Simulation summary

VWN2 [P-62m] was studied in vdW-DF-cx, where its calculated bandgap energy equals 0.00 eV.

RuRh$_{2}$Ag [P3m1] was studied in TASK, where its electronic DOS in a window of about ±0.2 eV centered on the Fermi energy equals 1.272 states/eV per atom and its mean Fermi velocity ⟨v$_{F}$⟩ equals 3.197 10⁵ m/s.

L10 TaIr was studied in GGA-PBEsol, where its elastic-constant Debye temperature T$_{D}$ equals 329.1 K.

anticotunnite dilithium oxide (+1.6% uniaxial strain along [100]) was studied in PET-OMAD-S (machine-learned potential), where its strain energy E$_{s}$ equals 1.014 meV per atom and its axial stress under uniaxial loading (tensile positive) equals 2.661 GPa.